## SOCl2 adsorbed on Si(100)-(2×1), with one H on each dimer atom, coverage 0.85 per nm², reacted: split into SOCl (on Si) and Cl (on Si), 1 S-Cl bond opened
RPBE-D3//r2SCAN+rVV10 results
remark: not checked against measurements; other products may be lower
reactive adsorption energy relative to the gas-phase molecule (negative = exothermic): -1.54 eV

## acetylacetone (enol) adsorbed on bare α-Al2O3(0001), coverage 0.73 per nm², reacted: split into C5H7O2 (on Al) and H (on O), 1 O-H bond opened
r2SCAN+rVV10 results
remark: other products may be lower
reactive adsorption energy relative to the gas-phase molecule (negative = exothermic): -3.13 eV

## NF2 adsorbed on α-cristobalite SiO2(101) with 4.9 single silanols per nm², coverage 0.61 per nm², reacted: split into NOHF (with OH from the surface, unbound) and F (on Si), 1 F-N bond opened
RPBE-D3//r2SCAN+rVV10 results
remark: the same calculation in r2SCAN+rVV10 missed its lab check; other products may be lower
reactive adsorption energy relative to the gas-phase molecule (negative = exothermic): -1.31 eV

## SiCl4 on GaN(10-10) capped by one F per surface Ga and one H per surface N, coverage 1.01 per nm², reacted: split into SiFCl3 (with F from the surface, unbound) and Cl (on Ga), 1 Si-Cl bond opened
r2SCAN+rVV10 results
remark: not checked against measurements; other products may be lower
reactive adsorption energy relative to the gas-phase molecule (negative = exothermic): -1.43 eV

## atomic N adsorbed on chlorinated rutile TiO2(110), with 2.6 terminal Cl and 2.6 bridging Cl per nm², coverage 0.87 per nm², reacted: NCl (with Cl from the surface, on Ti)
r2SCAN+rVV10 results
remark: not checked against measurements; depends on the slab's thickness; other products may be lower
reactive adsorption energy relative to the gas-phase molecule (negative = exothermic): -1.81 eV

## HCl adsorbed on bare Cu(100), coverage 0.99 per nm², reacted: split into Cl (on Cu) and H (on Cu), 1 Cl-H bond opened
rev-vdW-DF2 results
remark: the same calculation in r2SCAN+rVV10 missed its lab check; other products may be lower
reactive adsorption energy relative to the gas-phase molecule (negative = exothermic): -1.42 eV

## HCl on GaAs(110) where each outermost Ga holds one OH and each outermost As holds one H, coverage 0.74 per nm², reacted: split into Cl (on Ga) and OH2 (with OH from the surface, unbound), 1 Cl-H bond opened
HSE06-D3//r2SCAN+rVV10 results
remark: not checked against measurements; the surface is metastable, as it has a lower form
reactive adsorption energy relative to the gas-phase molecule (negative = exothermic): -1.42 eV

## ZnMe2 adsorbed on bare Mo(110), coverage 0.89 per nm², reacted: split into ZnCH3 (on Mo) and CH3 (on Mo), 1 Zn-C bond opened
rev-vdW-DF2 results
remark: the same calculation in r2SCAN+rVV10 missed its lab check; other products may be lower
reactive adsorption energy relative to the gas-phase molecule (negative = exothermic): -2.24 eV